DFT results

Q: What does CHGNet 0.3.0 (machine-learned potential) give for Nb3Sb in Pm-3n (-3.6% biaxial strain in the (001) plane, other dimensions held)?
A: The lowest q = 0 optical phonon frequency ν_opt (minus sign if imaginary) is 88.73 cm⁻¹.

Q: What does DFT-PBEsol give for C2 Ga1 In1 Mn6 in P4/mmm, tetragonal?
A: The net magnetic moment μ is 0.96 μB/atom.

Task: estimate the DFT (LDA) result for Al1 Cu1 in P-6m2, hexagonal.
Answer: DOS within ~0.2 eV of EF 0.241 states/eV per atom and average Fermi velocity 8.183 10⁵ m/s

Task: estimate the DFT-PBEsol result for Ba2ZrPbO6 in P4/mmm (on the lattice of Ba2TiPbO6).
Answer: average nearest-neighbor distance 2.223 angstrom and ⟨dNN⟩ (Zr site, 6-fold coordination) 2.053 angstrom

Task: estimate the DFT-PBEsol result for Al8 As1 P1 Sb6 in Amm2, orthorhombic.
Answer: calculated Eg (direct) 0.662 eV

Task: estimate the PW91 result for Hf1 Si2 W1 in P4/mmm, tetragonal.
Answer: calculated band gap 0.00 eV

Q: What does r2SCAN+D3(BJ) give for Mg1 O6 Sn5 in P4mm, tetragonal (under biaxial strain of +1.6% in the (001) plane)?
A: The average volume per atom is 17.6 Å3/atom.

Q: What does MACE-MPA-0+D3(BJ) (machine-learned potential) give for Sc2GaAl3N6 in Cm?
A: The formation energy from the elements is -1.43 eV per atom.